Simulation summary

When Tc3Se4Cl (P-1) is calculated with r²SCAN+rVV10, the shortest Tc–Cl bond length is 2.36 Å and the shortest Tc–Se bond length is 2.48 Å.
We ran r²SCAN on Y$_{5}$PSe$_{4}$ (I4/mmm) and found that its worst-axis resistivity scaling figure of merit ρ$_{0}$ × λ is 32.3 ×10⁻¹⁶ Ω m².
We ran r²SCAN on Sr$_{2}$Pd$_{2}$Ag (Immm) and found that its N(E$_{F}$) is 0.30 per eV per atom.
When GdSc3(BO3)4 (P-1) is calculated with r²SCAN, the formation energy is -3.26 eV per atom.
When RbZnNiCl$_{6}$ (C2) is calculated with r²SCAN+U+rVV10, the formation energy is -1.22 eV per atom.
We ran r²SCAN on TbAl$_{2}$Si$_{2}$ (P$\bar{3}$m1) and found that its real part ε$_{1}$ of the complex permittivity for 633 nm light is 6.7 and its ε$_{2}$ at 633 nm is 15.
We ran r²SCAN shifted to the HSE06 gap + SOC on NH4CsI2 (I41/amd) and found that its ordinary refractive index at 589 nm is 1.76 and its refractive index n in the crystallographic c direction at λ = 589 nm is 1.74.
We ran r²SCAN+rVV10 on CuTa2Se5 (Cmcm) and found that its formation energy is -0.74 eV per atom.